DFT results

r2SCAN predicts that MnCoSn (Cmcm) has a rigidity modulus of 58 GPa and an elastic modulus (E) of 146 GPa.
r²SCAN+rVV10 with independent particles and HSE06's gap, at long wavelengths gives DyHS (P-6m2) an independent-particle birefringence Δn in the long-wavelength limit of 0.033 and a long-wavelength refractive index (IPA) of 2.62.
In experiments on YOF (phase not stated), the density is 5.18 g/cm³. r2SCAN gives tetragonal YOF (P4/nmm) a volumetric mass density of 5.14 g/cc, an energy relative to the most stable decomposition products of 17 meV/atom and an E_coh of 6.81 eV per atom.
r²SCAN+U predicts that MgFeV2O7 (Cc) has a net magnetization of 0.0 Bohr magnetons per atom.
r²SCAN+rVV10 gives Ca2LaY5Te8 (C2/m) a volumetric mass density of 5.81 g/cc, an energy relative to the most stable decomposition products of 35 meV/atom, an E_coh of 4.81 eV per atom and a density of states at the Fermi level of 0.51 per eV per atom.
r²SCAN+U predicts that CrRhF6 (P312) has a volume per atom of 11 Å^3/atom.
r²SCAN+U predicts that Ni5Ti3O12 (R3) has a rigidity modulus of 93 GPa and an elastic modulus (E) of 241 GPa.
HSE06 gives chalcopyrite BeCN2 (I-42d) (treated as non-magnetic) a calculated lowest direct bandgap of 5.18 eV and a volumetric mass density of 3.38 g/cc.